BLYP gives tetragonal CaAgTe₂ (P4/mmm, tetragonal) (remark: doubtful: it includes the strain energy of another functional's geometry) an enthalpy of formation of -0.79 eV/atom. PBEsol+D3(BJ)-ATM predicts that trigonal Sr₃Ta₂TiO₉ (P3̄m1, trigonal) has an enthalpy of formation of -3.16 eV/atom. GGA-PBEsol predicts that NpCuTe2 (P21/c) has an enthalpy of formation of -0.29 eV/atom. HSE predicts that hexagonal HgScAu (P6̄2m, hexagonal) has an enthalpy of formation of -0.59 eV/atom. HSE gives orthorhombic SrNa₂SiTe₄ (I222, orthorhombic) an enthalpy of formation of -0.93 eV/atom. mBEEF gives hexagonal V₂NbSe₄Te₂ (P6̄m2, hexagonal) (remark: doubtful: it includes the strain energy of another functional's geometry) an enthalpy of formation of -0.60 eV/atom. r²SCAN predicts that monoclinic Sc₆InGaAl₄N₁₂ (Cm, monoclinic) has an enthalpy of formation of -1.50 eV/atom. MACE-MPA-0 (machine-learned potential) gives monoclinic cadmium metatantalate (C2/m, monoclinic) an enthalpy of formation of -2.65 eV/atom. r²SCAN gives tetragonal Fe₄IrPd₃ (P4/mmm, tetragonal) an enthalpy of formation of -0.10 eV/atom. DFT-LDA gives Ti6Y2N (P-3m1) (remark: doubtful: it includes the strain energy of another functional's geometry) an enthalpy of formation of -0.36 eV/atom. rSCAN gives trigonal Zr₃NbAl₂N₂ (P3m1, trigonal) (remark: doubtful: it includes the strain energy of another functional's geometry) an enthalpy of formation of -1.12 eV/atom. r²SCAN gives BaMnOsO6 (P312) an enthalpy of formation of -1.93 eV/atom. AM05 gives MoAl5 (P321) (remark: doubtful: it includes the strain energy of another functional's geometry) an enthalpy of formation of -0.24 eV/atom. MACE-MPA-0 (machine-learned potential) gives Nb3Pt4 (I4/mmm) an enthalpy of formation of -0.56 eV/atom. mBEEF gives monoclinic NbWTi₄Si₂C₈ (Pm, monoclinic) (remark: doubtful: it includes the strain energy of another functional's geometry) an enthalpy of formation of -0.07 eV/atom. SCAN predicts that tetragonal Rh₄Ni₂In₂BC (I4/mmm, tetragonal) (remark: doubtful: it includes the strain energy of another functional's geometry) has an enthalpy of formation of -0.26 eV/atom. r²SCAN gives trigonal Mo₃MnAl₂C₂ (P3m1, trigonal) an enthalpy of formation of -0.21 eV/atom. DFT-LDA gives ThSi2-type yttrium disilicide an enthalpy of formation of -0.62 eV/atom. MS2 gives monoclinic K₂PbSnGeTe₄ (Cm, monoclinic) (remark: doubtful: it includes the strain energy of another functional's geometry) an enthalpy of formation of -0.53 eV/atom. revTPSS gives tetragonal NbRhAu (I4mm, tetragonal) (remark: doubtful: it includes the strain energy of another functional's geometry) an enthalpy of formation of -0.31 eV/atom. PBEsol+D3(BJ) gives tetragonal MgCd₂S₂Se (I4mm, tetragonal) (remark: doubtful: it includes the strain energy of another functional's geometry) an enthalpy of formation of -0.87 eV/atom. r²SCAN predicts that Sr3CaHg4O8 (Pm) has an enthalpy of formation of -1.72 eV/atom. SevenNet-l3i5 (machine-learned potential) gives orthorhombic TiCo₆Ge₅ (Cmmm, orthorhombic) (remark: doubtful: it relaxed to a cell whose proportions differ from the given one's by over 8%) an enthalpy of formation of -0.26 eV/atom. GGA-PBEsol gives trigonal Sc₂CuIn₃ (P3m1, trigonal) an enthalpy of formation of -0.36 eV/atom.